DFT results

[r²SCAN] CrScS3 in R-3: mass density = 3.36 g/cm3, energy relative to competing phases = 74 meV/atom, cohesion energy = 4.82 eV per atom